Calculated properties

BaFS in C2/m, O dopant on a F site by r2SCAN with HSE06 band edges (remark: further charges may be stable) => unpaired-electron count n_unp at a net charge of 0 1, unpaired-electron count n_unp at a net charge of -1 0.00
BaGa(BO3)F2 in P63/m, O on F's site by r2SCAN with HSE06 band edges => unpaired-electron count n_unp at a net charge of +2 1, unpaired-electron count n_unp at a net charge of +1 0.00, unpaired-electron count n_unp at a net charge of 0 1, unpaired-electron count n_unp at a net charge of -1 0.00
B1 silver monochloride, vacancy on the Ag sublattice by r2SCAN with HSE06 band edges (remark: further charges may be stable; The perfect crystal gains by a distortion that a defect or a carrier set off in another calculation, so it is probably unstable at 0 K, and these numbers are for the undistorted form) => unpaired-electron count n_unp at a net charge of 0 1, unpaired-electron count n_unp at a net charge of -1 0.00
GeO8Ti3 in C222, F dopant on an O site, Wyckoff position 8l (0.25, 0.46, 0.75) by r2SCAN with HSE06 band edges (remark: further charges may be stable) => unpaired-electron count n_unp at a net charge of +1 0.00, unpaired-electron count n_unp at a net charge of 0 1
Sc11Nb3O24 in P1, interstitial Sc by r2SCAN with HSE06 band edges (remark: further charges may be stable) => unpaired-electron count n_unp at a net charge of +3 0.00, unpaired-electron count n_unp at a net charge of +2 1, unpaired-electron count n_unp at a net charge of +1 2
AlGa2N3 in Imm2, native N interstitial by r2SCAN with HSE06 band edges => unpaired-electron count n_unp at a net charge of +2 1, unpaired-electron count n_unp at a net charge of +1 2, unpaired-electron count n_unp at a net charge of 0 1, unpaired-electron count n_unp at a net charge of -1 0.00
GaAlSb2 in I-42d, Sb on Ga's site by r2SCAN+rVV10 with HSE06 band edges => unpaired-electron count n_unp at a net charge of +2 0.00, unpaired-electron count n_unp at a net charge of +1 1, unpaired-electron count n_unp at a net charge of 0 0.00, unpaired-electron count n_unp at a net charge of -1 1, unpaired-electron count n_unp at a net charge of -2 0.00
ordered Hg0.25Cd0.75S in P-43m, N dopant on a S site by r2SCAN+rVV10 with HSE06 band edges (remark: further charges may be stable) => unpaired-electron count n_unp at a net charge of +3 2, unpaired-electron count n_unp at a net charge of +2 1, unpaired-electron count n_unp at a net charge of -1 0.00
MgO5Sn2 in Cmcm, Ce dopant on a Mg site by r2SCAN with HSE06 band edges (remark: further charges may be stable) => unpaired-electron count n_unp at a net charge of +2 0.00, unpaired-electron count n_unp at a net charge of +1 1
ordered Sr0.5Ca1.5Ge in Pmc21, B dopant on a Ge site, crystallographic site 2a located at 0, 0.36, 0.76 by r2SCAN with HSE06 band edges => unpaired-electron count n_unp at a net charge of +1 2, unpaired-electron count n_unp at a net charge of 0 1, unpaired-electron count n_unp at a net charge of -1 0.00
CuInS4Si in I-4, Mg dopant on a Cu site by r2SCAN with HSE06 band edges => unpaired-electron count n_unp at a net charge of +1 0.00, unpaired-electron count n_unp at a net charge of 0 1, unpaired-electron count n_unp at a net charge of -1 0.00
orthorhombic beryllium silicon nitride, vacancy on the Si sublattice by r2SCAN with HSE06 band edges => unpaired-electron count n_unp at a net charge of -3 1, unpaired-electron count n_unp at a net charge of -4 0.00